Calculated properties

Within DFT-r2SCAN, Zr2NbCu (P4/mmm) is found to have a 4d orbital population per Zr atom (occupied states) of 3.1, a zirconium 4d band centre (filled states only, Fermi level at zero) of -1.59 eV, a 4d orbital population per Nb atom (occupied states) of 4.4, a niobium 4d band centre (filled states only, Fermi level at zero) of -1.31 eV, a 3d orbital population per Cu atom (occupied states) of 9.7 and a copper 3d band centre (filled states only, Fermi level at zero) of -3.30 eV. Ga₂ZnRhSc₄ (R-3m, rhombohedral) was studied in DFT-r2SCAN, where its 3d orbital population per Sc atom (occupied states) equals 1.9, its scandium 3d band centre (filled states only, Fermi level at zero) equals -2.02 eV, its 4d orbital population per Rh atom (occupied states) equals 8.4, its rhodium 4d band centre (filled states only, Fermi level at zero) equals -2.79 eV, its 3d orbital population per Zn atom (occupied states) equals 9.9 and its zinc 3d band centre (filled states only, Fermi level at zero) equals -7.47 eV.